First-principles data

WS₃ (No. 130) by LDA (remark: doubtful: it includes the strain energy of another functional's geometry) => energy relative to the P6/mmm structure -254.7 meV/atom
fcc Ti by LDA (remark: doubtful: it includes the strain energy of another functional's geometry) => energy relative to the P6/mmm structure 76.30 meV/atom